Computed values

With PET-OMAD-S (machine-learned potential), we obtain for the V-Re compound VRe (space group Pm-3m) an energy of formation of -0.36 eV/atom.
With r2SCAN, we obtain for TaV4W (space group F-43m) an electron-phonon coupling constant λ of 0.110 and an electrons' mean free path at 300 K of 21.88 nm.